Calculated properties

Q: What does HSE06 ΔSCF on r2SCAN geometries give for amorphous In-Zn-O with In:Zn = 2:1 (defect-free, quenched sample 7) (remark: such values missed their lab check; a learned potential made the glass)?
A: The mean O 1s − In 3d core-level binding energy difference minus that of crystalline In2O3 is -0.12 eV and the mean O 1s − Zn 2p core-level binding energy difference minus that of crystalline ZnO is -0.45 eV.

Task: estimate the LAK ΔSCF on r2SCAN geometries result for amorphous In-Ga-O with In:Ga = 2:1 (defect-free, quenched sample 8) (remark: such values missed their lab check; a learned potential made the glass).
Answer: mean O 1s − In 3d core-level binding energy difference minus that of crystalline In2O3 0.07 eV and shift in mean XPS binding energy difference (O 1s − Ga 2p), referenced to crystalline β-phase Ga2O3 -0.39 eV

Q: What does r2SCAN ΔSCF give for amorphous In-Zn oxide (In:Zn = 5:1) (defect-free, quenched sample 7) (remark: such values missed their lab check; a learned potential made the glass)?
A: The mean O 1s − In 3d core-level binding energy difference minus that of crystalline In2O3 is -0.12 eV and the mean O 1s − Zn 2p core-level binding energy difference minus that of crystalline ZnO is -0.55 eV.

Task: estimate the r2SCAN ΔSCF result for non-crystalline In–Ga–Zn oxide with [In]:[Ga]:[Zn] = 2:1:1 (defect-free) (remark: such values missed their lab check; a learned potential made the glass).
Answer: highest value over 8 quenched samples of the change in the mean O 1s less In 3d binding-energy difference relative to crystalline In2O3 0.09 eV, 1σ of Δ⟨EB(O 1s) − EB(In 3d)⟩ over 8 quenched samples 0.04 eV, shift in mean EB(O 1s) − EB(Zn 2p) with respect to crystalline ZnO, mean over 8 quenched samples -0.46 eV, ΔΔE_B(O 1s − Zn 2p), atom-averaged, relative to crystalline ZnO, lowest of 8 quenched samples -0.56 eV, highest value over 8 quenched samples of the change in the mean O 1s less Zn 2p binding-energy difference relative to crystalline ZnO -0.26 eV and 1σ of Δ⟨EB(O 1s) − EB(Zn 2p)⟩ over 8 quenched samples 0.09 eV